Simulation summary

* gaseous Se(OH)2: PBE0-D3(BJ) central-atom-to-ligand Se-O distance 1.783 Å, intrinsic atomic orbital charge on the central Se 0.67 e, q_Bader(Se), central atom 0.97 e